DFT results

Crystal & Space group & Case & Functional & Remark & Result \\
\hline
cubic In2O3 & - & In-site Cd (Cd_In), on In bonded to 6 O at 2.19 Å on average, magnetization 1 μB per cell at charge 0 and 0 μB per cell at charge -1 & HISS & such values missed their lab check & relaxation energy (charge 0, from the geometry of charge -1) 0.64 eV; Huang Rhys factor (charge 0, from the geometry of charge -1) 14; effective phonon energy (charge 0, along the 0/-1 configuration coordinate) 37 meV; relaxation energy (charge -1, from the geometry of charge 0) 0.75 eV; Huang Rhys factor (charge -1, from the geometry of charge 0) 16; effective phonon energy (charge -1, along the 0/-1 configuration coordinate) 40 meV \\
o-HfO2 & Pca21 & Hf-site La (La_Hf), total magnetic moment 1 μB for q = 0 and 0 μB for q = -1 & DD-r²SCAN & the same atoms are lower as another defect; from an extrapolated curve; such values missed their lab check & relaxation energy (charge 0, from the geometry of charge -1) 1.18 eV; Huang Rhys factor (charge 0, from the geometry of charge -1) 34 \\
4H-SiC & P63mc & pair made of interstitial F and antisite C on the Si sublattice (F_i–C_Si), at a hexagonal (h) Si lattice site, total spin moment 0 μB in the +1 charge state and 1 μB in the 0 charge state & HSE06 & one charge is never the lowest (negative U); such values missed their lab check & relaxation energy (charge +1, from the geometry of charge 0) 0.58 eV; Huang Rhys factor (charge +1, from the geometry of charge 0) 11; effective phonon energy (charge +1, along the +1/0 configuration coordinate) 50 meV; relaxation energy (charge 0, from the geometry of charge +1) 0.65 eV; Huang Rhys factor (charge 0, from the geometry of charge +1) 9.7; effective phonon energy (charge 0, along the +1/0 configuration coordinate) 63 meV \\
wurtzite GaN & P63mc & F on N's site next to interstitial H, net spin 0 μB at charge +3 and 1 μB at charge +2 & DD-r²SCAN & one charge is never the lowest (negative U); the pair isn't bound at some charges; from an extrapolated curve; such values missed their lab check & relaxation energy (charge +2, from the geometry of charge +3) 1.06 eV \\
MgO & - & Mg-site Rh (Rh_Mg), total magnetic moment 1 μB for q = 0 and 2 μB for q = -1 & HISS & such values missed their lab check & relaxation energy (charge 0, from the geometry of charge -1) 1.63 eV; Huang Rhys factor (charge 0, from the geometry of charge -1) 23; effective phonon energy (charge 0, along the 0/-1 configuration coordinate) 65 meV; relaxation energy (charge -1, from the geometry of charge 0) 1.76 eV; Huang Rhys factor (charge -1, from the geometry of charge 0) 25; effective phonon energy (charge -1, along the 0/-1 configuration coordinate) 65 meV \\
rutile GeO2 & - & O vacancy (V_O), total magnetic moment 0 μB for q = +2 and 1 μB for q = +1 & HSE06 & one charge is never the lowest (negative U); such values missed their lab check & relaxation energy (charge +2, from the geometry of charge +1) 1.38 eV; Huang Rhys factor (charge +2, from the geometry of charge +1) 30; effective phonon energy (charge +2, along the +2/+1 configuration coordinate) 40 meV; effective phonon energy (charge +1, along the +2/+1 configuration coordinate) 41 meV; emission width at 0 K (hole capture at charge +1) 0.64 eV \\
sphalerite (ZnS) & - & antisite S on the Zn sublattice (S_Zn), total magnetic moment 1 μB for q = +1 and 0 μB for q = 0 & DD-r²SCAN & such values missed their lab check & relaxation energy (charge +1, from the geometry of charge 0) 0.52 eV; Huang Rhys factor (charge +1, from the geometry of charge 0) 32; effective phonon energy (charge +1, along the +1/0 configuration coordinate) 15 meV; relaxation energy (charge 0, from the geometry of charge +1) 0.61 eV; Huang Rhys factor (charge 0, from the geometry of charge +1) 25; effective phonon energy (charge 0, along the +1/0 configuration coordinate) 22 meV \\
alpha-alumina & R3̄c, rhombohedral & Bi incorporated on the Al sublattice, net spin 1 μB at charge -1 and 0 μB at charge -2 & HSE06 & such values missed their lab check & relaxation energy (charge -1, from the geometry of charge -2) 1.56 eV; Huang Rhys factor (charge -1, from the geometry of charge -2) 36; effective phonon energy (charge -1, along the -1/-2 configuration coordinate) 36 meV; relaxation energy (charge -2, from the geometry of charge -1) 1.45 eV; Huang Rhys factor (charge -2, from the geometry of charge -1) 32; effective phonon energy (charge -2, along the -1/-2 configuration coordinate) 37 meV \\
InGaZnO4 & P2/m & Al on Zn's site next to a vacancy of Ga, with its cations ordered, net spin 1 μB at charge +1 and 0 μB at charge 0 & HSE06 & one charge is never the lowest (negative U); such values missed their lab check & relaxation energy (charge +1, from the geometry of charge 0) 1.37 eV; Huang Rhys factor (charge +1, from the geometry of charge 0) 44; effective phonon energy (charge +1, along the +1/0 configuration coordinate) 27 meV; relaxation energy (charge 0, from the geometry of charge +1) 1.54 eV; Huang Rhys factor (charge 0, from the geometry of charge +1) 50; effective phonon energy (charge 0, along the +1/0 configuration coordinate) 28 meV \\
Si & - & pair made of substitutional Zn and substitutional In (Zn_Si–In_Si), total magnetic moment 1 μB for q = 0 and 0 μB for q = -1 & DD-r²SCAN & depends on the cell's size; such values missed their lab check & relaxation energy (charge 0, from the geometry of charge -1) 0.02 eV; Huang Rhys factor (charge 0, from the geometry of charge -1) 1.2; effective phonon energy (charge 0, along the 0/-1 configuration coordinate) 21 meV; relaxation energy (charge -1, from the geometry of charge 0) 0.04 eV; Huang Rhys factor (charge -1, from the geometry of charge 0) 1.5; effective phonon energy (charge -1, along the 0/-1 configuration coordinate) 26 meV \\
zinc-blende GaAs & F-43m & vacancy of As next to interstitial H, net spin 1 μB at charge -1 and 0 μB at charge -2 & HSE06 & one charge is never the lowest (negative U); the same atoms are lower as another defect; such values missed their lab check & relaxation energy (charge -1, from the geometry of charge -2) 0.44 eV; relaxation energy (charge -2, from the geometry of charge -1) 0.67 eV \\
ordered Hf0.5Zr0.5O2 & Pc & O-site S (S_O), O site, 1 Hf + 2 Zr neighbours at a mean 2.11 Å, net moment 0 μB at charge 0 and 1 μB at charge -1, metastable form at charge 0 & HSE06 & such values missed their lab check & relaxation energy (charge 0, from the geometry of charge -1) 0.88 eV; Huang Rhys factor (charge 0, from the geometry of charge -1) 20; effective phonon energy (charge 0, along the 0/-1 configuration coordinate) 37 meV; effective phonon energy (charge -1, along the 0/-1 configuration coordinate) 31 meV \\
AlN & - & pair made of an Al vacancy and Al-site Si (V_Al–Si_Al), total magnetic moment 2 μB for q = +2 and 3 μB for q = +1, metastable configuration at q = +2 & r2SCAN & may be a broken-symmetry spin state; the spin is unsure; the pair isn't bound at some charges; one charge would lose its carrier to a band; from an extrapolated curve; such values missed their lab check & relaxation energy (charge +2, from the geometry of charge +1) 0.52 eV; Huang Rhys factor (charge +2, from the geometry of charge +1) 7.9 \\
zinc-blende SiGe & F-43m & Au on Si's site, an ordered alloy, net spin 0 μB at charge -1 and 1 μB at charge -2 & HSE06 & the spin is unsure; the same atoms are lower as another defect; such values missed their lab check & relaxation energy (charge -1, from the geometry of charge -2) 0.10 eV; Huang Rhys factor (charge -1, from the geometry of charge -2) 7.0; effective phonon energy (charge -1, along the -1/-2 configuration coordinate) 15 meV; relaxation energy (charge -2, from the geometry of charge -1) 0.10 eV; Huang Rhys factor (charge -2, from the geometry of charge -1) 7.0; effective phonon energy (charge -2, along the -1/-2 configuration coordinate) 14 meV \\
Si2N2O & Cmc21 & Bi on Si's site, net spin 1 μB at charge -2 and 0 μB at charge -3, in a metastable form at charge -2 & HISS & it has rearranged away from the named sites; one charge is never the lowest (negative U); the same atoms are lower as another defect; such values missed their lab check & relaxation energy (charge -2, from the geometry of charge -3) 1.28 eV; relaxation energy (charge -3, from the geometry of charge -2) 1.85 eV \\
beta-Si3N4 & - & pair made of a N vacancy and Si-site Al (V_N–Al_Si), on N bonded to 3 Si at 1.73 Å on average, magnetization 0 μB per cell at charge +2 and 1 μB per cell at charge +1 & HSE06 & one charge is never the lowest (negative U); such values missed their lab check & relaxation energy (charge +2, from the geometry of charge +1) 1.84 eV; Huang Rhys factor (charge +2, from the geometry of charge +1) 62; effective phonon energy (charge +2, along the +2/+1 configuration coordinate) 27 meV; relaxation energy (charge +1, from the geometry of charge +2) 2.23 eV; Huang Rhys factor (charge +1, from the geometry of charge +2) 59; effective phonon energy (charge +1, along the +2/+1 configuration coordinate) 35 meV \\
monoclinic ZrO2 & P21/c & vanadium (V, which isn't a vacancy) on Zr's site, net spin 0 μB at charge +1 and 1 μB at charge 0 & DD-r²SCAN & such values missed their lab check & relaxation energy (charge +1, from the geometry of charge 0) 1.08 eV; Huang Rhys factor (charge +1, from the geometry of charge 0) 23; effective phonon energy (charge +1, along the +1/0 configuration coordinate) 41 meV; relaxation energy (charge 0, from the geometry of charge +1) 1.29 eV; Huang Rhys factor (charge 0, from the geometry of charge +1) 33; effective phonon energy (charge 0, along the +1/0 configuration coordinate) 34 meV \\
wurtzite BeO & P63mc & Li on Be's site, net spin 1 μB at charge 0 and 0 μB at charge -1 & DD-r²SCAN & such values missed their lab check & relaxation energy (charge 0, from the geometry of charge -1) 1.47 eV; Huang Rhys factor (charge 0, from the geometry of charge -1) 16; effective phonon energy (charge 0, along the 0/-1 configuration coordinate) 82 meV; relaxation energy (charge -1, from the geometry of charge 0) 1.75 eV; Huang Rhys factor (charge -1, from the geometry of charge 0) 16; effective phonon energy (charge -1, along the 0/-1 configuration coordinate) 101 meV \\
alpha-quartz SiO2 & P3221 & pair made of interstitial Cu and Si-site B (Cu_i–B_Si), total magnetic moment 1 μB for q = -1 and 0 μB for q = -2, metastable configuration at q = -1 & DD-r²SCAN & it has rearranged away from the named sites; one charge is never the lowest (negative U); such values missed their lab check & relaxation energy (charge -1, from the geometry of charge -2) 1.21 eV; Huang Rhys factor (charge -1, from the geometry of charge -2) 44; effective phonon energy (charge -1, along the -1/-2 configuration coordinate) 21 meV; relaxation energy (charge -2, from the geometry of charge -1) 1.15 eV; Huang Rhys factor (charge -2, from the geometry of charge -1) 42; effective phonon energy (charge -2, along the -1/-2 configuration coordinate) 21 meV \\
β-Ga2O3 & C2/m & Ga-site Sb (Sb_Ga), on Ga bonded to 6 O at 2.00 Å on average, magnetization 0 μB per cell at charge +2 and 1 μB per cell at charge +1 & DD-r²SCAN & one charge is never the lowest (negative U); from an extrapolated curve; such values missed their lab check & relaxation energy (charge +1, from the geometry of charge +2) 1.20 eV; Huang Rhys factor (charge +1, from the geometry of charge +2) 25 \\
rutile TiO2 & P42/mnm & Ti-site Au (Au_Ti), total magnetic moment 1 μB for q = -2 and 0 μB for q = -3, metastable configuration at q = -2 & HISS & depends on the cell's size; a lower state was found; such values missed their lab check & relaxation energy (charge -2, from the geometry of charge -3) 0.86 eV; Huang Rhys factor (charge -2, from the geometry of charge -3) 17; effective phonon energy (charge -2, along the -2/-3 configuration coordinate) 43 meV; relaxation energy (charge -3, from the geometry of charge -2) 0.80 eV; Huang Rhys factor (charge -3, from the geometry of charge -2) 17; effective phonon energy (charge -3, along the -2/-3 configuration coordinate) 37 meV \\